At the r2SCAN+SOC level, ScTa5 in P-62m (1 GPa) shows a DOS near EF (about ±0.2 eV) of 1.112 states/eV per atom and an enthalpy relative to the Cm phase of 65.17 meV atom⁻¹.
According to HSE06 hybrid DFT, Co2Ir4GaAl in P4/mmm has a DOS near EF (about ±0.2 eV) of 0.239 states/eV per atom, a spin polarization near EF of 31.28 % and a highest spin magnetic moment among all atomic sites of 2.272 Bohr magnetons.
According to HSE06 hybrid DFT, MnWP2 in P63/mmc has a DOS near EF (about ±0.2 eV) of 0.295 states/eV per atom and a highest spin magnetic moment among all atomic sites of 2.821 Bohr magnetons.
According to DFT-LDA, Sb3Te2S2 in C2/m has a DOS near EF (about ±0.2 eV) of 0.426 states/eV per atom.